Computed values

| Compound | Symmetry | System | Method | Energy relative to the unstrained structure [meV per atom] | Mean in-plane stress σ_∥ (positive = tensile) [GPa] |
|---|---|---|---|---|---|
| ZnMg2O3 | No. 164 | ε_biax = -1% in the (0001) plane | GGA-PBEsol | 1.922 | -2.632 |